Computed values

[DFT (PBEsol)] rhombohedral Nb₂W₃Mo₂ (R3m), neutral missing W atom (next to 4 Mo, 4 Nb and 6 W), 28-site supercell, all Δμ = 0 relative to the elemental phases: formation energy E_f = 3.70 eV
[DFT (PBE)] GeSi3 (R3m), (11-20) surface, 11.6 Å film, hydrogen-capped: theoretical minimum direct band gap = 0.936 eV